{"compound": "O3 Sn2 Zn1", "system": "2D slab, +2% in-plane biaxial strain", "method": "PBE", "mean distance to the nearest neighbour [Å]": 2.127, "height between the outermost atoms [Å]": 2.820, "shortest distance from Zn to its first shell of neighbours [Å]": 1.985, "longest distance from Zn to its first shell of neighbours [Å]": 2.062}
{"compound": "ordered Sr0.5Ca0.5Br2", "space_group": "P4/nmm", "system": "in the unit cell of SrPbBr4", "method": "r2SCAN+D3(BJ)", "mean distance to the nearest neighbour [Å]": 2.911, "mean distance from the Ca site to its 5 nearest neighbours [Å]": 2.850}
{"compound": "Cl2 F4 Rb2 W1", "space_group": "P4/mmm", "system": "in the unit cell of K2WF4Cl2", "method": "PBE", "mean distance to the nearest neighbour [Å]": 2.483, "mean distance from the Rb site to its 8 nearest neighbours [Å]": 3.184}
{"compound": "As2 O6 Pb1", "space_group": "P-31m", "system": "in the unit cell of HgAs2O6", "method": "PBEsol", "mean distance to the nearest neighbour [Å]": 1.902, "mean distance from the Pb site to its 6 nearest neighbours [Å]": 2.414}